First-principles data

* V6C3O in R3: WC (remark: doubtful: it includes the strain energy of another functional's geometry) heat of formation -0.83 eV per atom